Crystal  Space group  System  Functional  Enthalpy of mixing [meV/atom]  Enthalpic interaction parameter [eV per shared site]  net spin magnetic moment per atom [μ_B/atom]  Density [g/cm³]  Relative volume of mixing ΔV_mix/V_Vegard [%]
Bi2FeAl3O9  Pbam, No. 55  disordered solid solution  r2SCAN+U  9.3  0.186  0.00  6.26  0.0